At the rev-vdW-DF2//r²SCAN+rVV10 level, the reaction Hf(NMe2)4 → Hf(NMe2)3* + NMe2* (Hf(NMe2)4 = tetrakis(dimethylamido)hafnium) at a full inhibitor layer of butanethiol (bound by BuSH → C4H9S* + ½ H2; 6.1 per nm²) on bare W(110) (1.48 nm² cell) (remark: not checked against measurements; from a constrained structure, not a true saddle) shows a transition-state energy (relative to the separated reactants) of 8.74 eV, an activation barrier (from the adsorbed state) of 9.16 eV and a shift of the transition-state energy by the inhibitor (inhibited less uninhibited surface, each at its best site) of 11.74 eV.

According to HSE06-D3(BJ)//r²SCAN+rVV10, the reaction Ru(tmm)(CO)3 → Ru(tmm)(CO)2* + CO (Ru(tmm)(CO)3 = tricarbonyl(trimethylenemethane)ruthenium) at a full inhibitor layer of 1,3-diisopropylimidazol-2-ylidene (bound by IiPr + H* → C9H17N2*; 0.7 per nm²) on methylated amorphous SiO2 (a model of SiOCH), with 2.8 Si-CH3 and 1.4 OH per nm² (1.45 nm² cell) (remark: not checked against measurements; from a constrained structure, not a true saddle; one patch of a glass that a learned potential made; the slab may have a lower form) has a transition-state energy (relative to the separated reactants) of 2.19 eV, an activation barrier (from the adsorbed state) of 2.82 eV and a shift of the transition-state energy by the inhibitor (inhibited less uninhibited surface, each at its best site) of 1.04 eV.

According to optB88-vdW//r²SCAN+rVV10, the reaction [C6H6N]* + Hf(NMe2)4 → NMe2* + [C6H6N]Hf(NMe2)3 (Hf(NMe2)4 = tetrakis(dimethylamido)hafnium) at a full inhibitor layer of aniline (bound by aniline → C6H6N* + ½ H2; 3.9 per nm²) on bare Cu(100) slab (simulation cell cross-section 1.01 nm²) (remark: not checked against measurements; a surface atom is drawn up, over an unknown barrier; an inhibitor lifts off the surface, over an unknown barrier; an unconfirmed saddle) has a transition-state energy (relative to the separated reactants) of 0.85 eV and an activation barrier (from the adsorbed state) of 1.88 eV.

At the HSE06-D3(BJ)//r²SCAN+rVV10 level, the reaction O-H* + HfCp(OMe)3 → O-Hf(OMe)3* + CpH (HfCp(OMe)3 = (cyclopentadienyl)trimethoxohafnium) at a full inhibitor layer of butanethiol (bound by BuSH + OH* → C4H9S* + H2O; 3.3 per nm²), less one molecule per cell, on amorphous HfO2 film surface with an areal OH density of 6.7/nm² (simulation cell cross-section 1.19 nm²) (remark: not checked against measurements; one patch of a glass that a learned potential made) shows a transition-state energy (relative to the separated reactants) of -0.19 eV, an activation barrier (from the adsorbed state) of 1.34 eV, a shift of the transition-state energy by the inhibitor (inhibited less uninhibited surface, each at its best site) of 1.41 eV, a reaction energy (from the separated reactants to the adsorbed products) of -1.06 eV and a reaction energy (from the separated reactants to the separated products) of -0.68 eV.

According to rev-vdW-DF2//r²SCAN+rVV10, the reaction [C5H4N]* + MoO2Cl2 → Cl* + [C5H4N]MoO2Cl* at a full inhibitor layer of pyridine (bound by pyridine → C5H4N* + ½ H2; 5.2 per nm²) on bare c-TaN(100) (distorted) (simulation cell cross-section 1.54 nm²) (remark: not checked against measurements; a higher saddle may lie on the way; from a constrained structure, not a true saddle; its electronic state is in doubt; the ideal slab's distortion is peculiar to this cell; the reference layer relaxed to a lower form; the top is only an upper limit; the top may be a constrained point on the way into the layer) has a transition-state energy (relative to the separated reactants) of 2.61 eV.

According to optB88-vdW//r²SCAN+rVV10, the reaction MoCl5 → MoCl4* + Cl* at a full inhibitor layer of aniline (bound by aniline → C6H6N* + H*; 3.6 per nm²), less one molecule per cell, on bare CoSi2(111), ending in a Si-Co-Si trilayer (1.10 nm² cell) (remark: not checked against measurements; from a constrained structure, not a true saddle) has a transition-state energy (relative to the separated reactants) of -1.40 eV, an activation barrier (from the adsorbed state) of 0.64 eV and a shift of the transition-state energy by the inhibitor (inhibited less uninhibited surface, each at its best site) of 0.88 eV.

According to r²SCAN+rVV10, the reaction MoO2Cl2 → MoO2Cl* + Cl* at a full inhibitor layer of butanethiol (bound by BuSH → C4H9S* + ½ H2; 5.7 per nm²) on ruthenium (0001) surface with an ordered (2×2) oxygen adlayer in hcp hollows at 1/4 monolayer coverage (simulation cell cross-section 1.76 nm²) (remark: not checked against measurements; from a constrained structure, not a true saddle; the inhibitors move aside, over an unknown barrier; the top may be a constrained point on the way into the layer) has a transition-state energy (relative to the separated reactants) of 0.98 eV.

At the rev-vdW-DF2//r²SCAN+rVV10 level, the reaction RuCp2 → C10H9Ru* + H* (by C-H scission; RuCp2 = bis(cyclopentadienyl)ruthenium) on clean WC(0001) (W-terminated) (simulation cell cross-section 0.88 nm²) (remark: r2SCAN+rVV10 missed its lab check on barriers; the saddle may be that of another motion) shows a transition-state energy (relative to the separated reactants) of -1.70 eV.